Simulation summary

compound; space group; case; method; remark; result
the reaction AlH2(acac)* → AlH(acac)* + H* on Ni(111); -; acac: acetylacetonate; rev-vdW-DF2; this method missed its lab check; transition-state energy relative to the gas-phase reactant -2.15 eV
a shorted capacitor of tetragonal (P4mm) PbZr0.5Ti0.5O3 (001) between O-ended RuO2(101) electrodes; -; 11 cation planes thick, ending in PbO, ordered alloy, rutile RuO2 strained to fit the film, single domain, planes counted from the interface that the polarization points away from; r2SCAN+rVV10; "not checked against measurements; the electrode is strained by up to 5.5%; an interface reacted"; "PDOS of cation plane 7 at the Fermi level 2e-05 per eV per cation; PDOS of cation plane 8 at the Fermi level 0.00011 per eV per cation; PDOS of cation plane 9 at the Fermi level 0.00049 per eV per cation; PDOS of cation plane 10 at the Fermi level 0.0034 per eV per cation; PDOS of cation plane 11 at the Fermi level 0.033 per eV per cation"
the gas-phase reaction InMe2(NEtMe) → InMe2(NHMe) + C2H4; -; -; ωB97M-V//PBE0-D3(BJ); not checked against measurements; "molar enthalpy of reaction, Δ_rH_m, at 298 K 78.1 kJ mol⁻¹; Gibbs free energy of reaction at 298 K and 1 bar 29 kJ mol⁻¹; Gibbs free energy of reaction at 500 K and 1 bar -6 kJ mol⁻¹; Gibbs free energy of reaction at 700 K and 1 bar -41 kJ mol⁻¹"
gallium monophosphide; -; missing Ga atom (v_Ga), charge 0, spin 3/2, about Td symmetry, nucleus: Ga with 4 P at 2.36 Å, 4.58 Å from the atom with the most spin, mean of 12 alike; r2SCAN on HSE06 geometries; -; Voronoi atomic spin population ρ -0.002 electrons
initially bare Ru(0001), after adsorbing 7.9 N per nm²; -; 0.76 nm² cell; r2SCAN+rVV10; from a provisional projection; "mean N-Ru ICOHP (added N bonded to 3 Ru, in an hcp hollow) -4.98 eV; mean N-Ru bond order ICOBI (added N bonded to 3 Ru, in an hcp hollow) 0.75"
a free-standing (-101) film of 4 cation layers cut from monoclinic (P21/c) ZrO2; -; bare; r2SCAN on r2SCAN+rVV10 geometries; "not checked against measurements; the film left that phase as it relaxed, and what it became depends on the search"; "surface excess energy per unit area relative to the parent crystal, averaged over both sides 1.376 J m-2; ΔE vs. bulk monoclinic (P21/c) 759.8 meV per cation; absolute vacuum-level difference between the two surfaces 0.00 eV"
Al(111) with 0.9 Br per nm² on its terrace; -; etch step *AlBr + *Br → AlBr2(g) (the Al is an adatom, and takes Br from the terrace), 1.10 nm² cell; rev-vdW-DF2//r2SCAN+rVV10; "not checked against measurements; the open-shell product is less sure"; "overall reaction energy to the desorbed products 1.97 eV; energy change on desorption of the gaseous product 2.24 eV"
(110) face of silicon with one hydrogen atom chemisorbed on each outermost atom; -; gain peak (mostly the antisymmetric deformation of CH3 bonded to Si) in the infrared difference spectrum (after less before, reacting groups only, field normal to the surface, 20 cm-1 line width) of the step Si-H* + SiMe3(NMe2) → Si-SiMe3* + HNMe2, 1.3 nm² cell; r2SCAN+rVV10; the product may have lower forms; ν̃_harm 1452 cm⁻¹
low quartz (silicon(IV) oxide); -; P-N pair (P_Si–N_O), charge 0, atom: P with 1 N at 1.52 Å and 3 O at 1.57 to 1.58 Å, part of the defect; r2SCAN; -; net Bader charge on P in the ground state 3.70 e
hexagonal cobalt metal; P63/mmc, no. 194; free-standing 0.87 nm diameter [2-1-10] nanowire, 14 atoms per repeat; PBEsol; this method missed its lab check on elements' work functions; work function 4.64 eV
single Mg adatom on a free-standing pristine GaS monolayer; -; -; RPBE on r2SCAN+rVV10 geometries; not checked against measurements; through-plane migration barrier across the sheet from the landing site 2.14 eV
ZrO2 (polar orthorhombic Pca2₁) doped with Cd on 6.25% of the cation sublattice and charge-balanced by vacancies on 3.12% of O sites; -; stress-free, one quasi-random Zr30Cd2O62 cell; HSE06; not checked against measurements; computed bandgap (counting any defect levels) 4.69 eV
2H-tungsten(IV) sulfide; -; substitutional Re on the W site (Re_W); HSE06; -; "zero-phonon line energy E_ZPL for capture of a hole by the defect with charge 0 1.03 eV; relaxation energy for hole capture in charge state 0 0.26 eV; average phonon energy for hole capture in charge state 0 21 meV; lower limit of the Huang-Rhys parameter for hole capture at q = 0 12.4; classical barrier for nonradiative hole capture in charge state 0 0.58 eV; PL peak position for radiative hole capture by the 0 charge state 0.77 eV"
gas-phase reaction MoCl5 + Si(NH2)(OSiH3)3 → Mo(NHSi(OSiH3)3)Cl4 + HCl; -; "second reactant: a molecular model of an amino group on oxide; surface modeled: silicon oxynitride"; ωB97X-D3(BJ); -; "Δ‡S at 298 K and 1 bar (doublet PES, referenced to separated reactants) -216.9 J/(mol K); ΔZPVE from the separated reactants to the doublet TS -7.0 kJ mol⁻¹"
amorphous mixed oxide of indium, gallium and zinc in the atomic proportions 1:2:1; -; "O atom (neighbours Ga at 1.86 Å (which has 5 O), Zn at 1.96 Å (4 O), In at 2.29 Å (5 O); H at 2.18 Å; 2.18 Å from the defect) at interstitial H (charge 0; as H on metal; nearest metals Zn at 1.9 Å, Ga at 2.7 Å, Ga at 3.0 Å, Ga at 3.2 Å and Zn at 3.4 Å)"; LAK on r2SCAN geometries; "a learned potential made the glass; the structure isn't a minimum in HSE06; this form is never the stable one in HSE06"; "s-projected atomic spin population (PAW sphere) 0.009 electrons; p-orbital spin population in the atom's PAW sphere 0.153 electrons"
dissociative electron attachment to gas-phase TiHF3 yielding TiF3⁻ + H; -; -; ωB97M-V//ωB97X-D3(BJ); not checked against measurements; thermodynamic threshold (T = 0 K) 1.25 eV
amorphous Si3N4 with 4.3 NH2 and 4.3 NH per nm²; -; "reaction N-H* + Ru(tmm)(CO)3 → N-Ru(CO)3(tmm·H)* (Ru(tmm)(CO)3 = tricarbonyl(trimethylenemethane)ruthenium) at a full inhibitor layer of acetylacetone (enol) (bound by Hacac + NH2* → C5H7O2* + NH3; 3.4 per nm²), 1.16 nm² cell"; optB88-vdW//r2SCAN+rVV10; "not checked against measurements; from a constrained structure, not a true saddle; its edge-sharing tetrahedra may be unusually reactive; one patch of a glass that a learned potential made; the slab has a lower form"; "saddle-point energy relative to the isolated reactants 3.36 eV; ΔE‡ (from the adsorbed state) 4.00 eV; ΔE_TS = E_TS(with inhibitor) − E_TS(without inhibitor), best site on each surface 3.23 eV"
amorphous mixed oxide of indium, gallium and zinc in the atomic proportions 2:2:1; -; Ga atom (bonded to 4 O at 1.80 to 1.92 Å), defect-free, quenched sample 3; r2SCAN with semicore states; "such values missed their lab check; a learned potential made the glass"; C_Q(⁷¹Ga) 22.3 MHz
substitutional In on one Si site 0.5 Å below the Si-terminated (112) surface of tetragonal MoSi2; -; -; rev-vdW-DF2; this method missed its lab check on pure metals; "E_subst for In replacing Si, with μ(In) = E(InH3, gas) − (3/2)E(H2, gas) and μ(Si) = E(solid Si) per atom -1.84 eV; E_segr from a like site at 4.4 Å depth to this site (negative if exothermic) -1.90 eV"
the gas-phase reaction La(OEt)3 → La(OH)(OEt)2 + C2H4; -; -; transition-state theory on CCSD(T)//PBE0-D3(BJ); not checked against measurements; "log10 of the high-pressure-limit unimolecular rate constant k∞ in s⁻¹ at 200 °C -17.1; log10 of the high-pressure-limit unimolecular rate constant k∞ in s⁻¹ at 300 °C -11.7; log10 of the high-pressure-limit unimolecular rate constant k∞ in s⁻¹ at 400 °C -7.9"
zircon-type ZrSiO4; -; missing Zr atom (v_Zr), charge -3, spin 1/2, about Cs symmetry, nucleus: O with 1 Si at 1.61 Å and 2 Zr at 2.15 to 2.30 Å, 2.73 Å from the atom with the most spin, mean of 2 alike; PBEsol on HSE06 geometries; "this charge is never the stable one; the state is in doubt"; "isotropic hyperfine parameter a for ¹⁷O -0.12 MHz; oxygen-17 anisotropic hyperfine constant b, defined by A∥ = a + 2b -5.79 MHz; eQV_zz/h at the ¹⁷O nucleus -2.19 MHz; Voronoi atomic spin population ρ 0.034 electrons"
F-for-O substitution in amorphous In-Ga oxide with 1 In to every 5 Ga; -; mean over sites; DD-PBE0; "a learned potential made the glass; not checked against measurements"; "reaction energy for filling the oxygen vacancy with ½F2 (charge state 0 → +1, Fermi level at the CBM, negative if favorable) -3.69 eV; reaction energy for filling the oxygen vacancy with ½F2 (charge state +2 → +1, Fermi level at the CBM, negative if favorable) -5.58 eV"
adsorption structure of PH3 on bare, non-hydroxylated β-Ga2O3(010); -; coverage 0.73 per nm², intact; r2SCAN+rVV10; the surface is metastable, as it has a lower form; "Bader charge on the adsorbate (net, positive for electron loss) 0.23 e; adsorption-induced vacuum level shift -0.75 eV"
homolytic cleavage of the Se–S bond in gaseous SeS; -; -; PBE0-D3(BJ)//ωB97X-D3(BJ); not checked against measurements; BDE at 0 K 3.98 eV